DFT results

At the r²SCAN+rVV10//rev-vdW-DF2 level, the NbSi<sub>2</sub>(10-12) surface reaction SiBr<sub>2</sub>* → SiBr* + Br* (Si-terminated slab, 15.6 at./nm² of preadsorbed Si) (surface cell area 1.53 nm²) (remark: the same calculation in rev-vdW-DF2 missed its lab check on clean surfaces' barriers; the surface itself rearranges; the layer rearranges into a lower form than its reference; an adsorbed state may be short-lived; the layer has a lower arrangement that the search missed; the layer is metastable) shows a reverse activation barrier from the separately adsorbed products of 0.91 eV.
According to r²SCAN+rVV10, the reaction Si-O + CH3OH → Si-OCH3 + H-O of one molecule with one Si-O bond in porous carbon-doped oxide (SiCOH) with a methyl-to-silicon ratio of 2:3 (Si<sub>27</sub>C<sub>18</sub>O<sub>45</sub>H<sub>54</sub> supercell) (scission of a representative 1.62 Å bond, with 3 O and 1 C around the attacked silicon and 2 Si subtending 150° at the leaving oxygen) (remark: this method missed its lab check on reaction energies; the glass is a bond-switching model) has a reaction energy (from the free gas and the empty glass, negative if favourable) of 0.10 eV.
According to r2SCAN meta-GGA, the P–P complex (P<sub>Si</sub>–P<sub>Si</sub>) in low quartz (SiO<sub>2</sub>) (spin state with total moment 1 μB for defect charge +1 and 0 μB for defect charge 0) (remark: one charge is never the lowest (negative U); such energies were too low in their lab check) has a vertical emission energy if radiative (electron capture at charge +1) of 1.43 eV, a vertical photoionization energy (electron release from charge 0) of 5.64 eV, a vertical emission energy if radiative (hole capture at charge 0) of 0.97 eV and a vertical photoionization energy (hole release from charge +1) of 5.18 eV.
According to HSE06 hybrid DFT, F interstitial near the Si<sub>4</sub>O<sub>5</sub>N<sub>2</sub>–Si(001) interface (site in a-Si<sub>4</sub>O<sub>5</sub>N<sub>2</sub> at 0.6 Å from interface no. 2, coordinated by 1 Si in the +1 state and by 1 Si in the -1 state) (remark: one site in one model; includes a wider rearrangement of the stack; its rebonding leaves an atom further out short of a bond; the defect moves or rebonds away from this site; this method missed its lab check) has an effective correlation energy U (charge 0) of 0.45 eV.